PBEsol + Boltzmann transport with a constant mean free path gives AuSb2 [Pa-3, No. 205] (r2SCAN structure) (remark: the same calculation in r2SCAN missed its lab check) an apparent charge-carrier density from the modulus of the mean Hall constant at 295 K of 5.86 ×10²² cm⁻³ and a Hall-effect mobility at 295 K per nm of carrier mean free path of 0.649 cm²/Vs.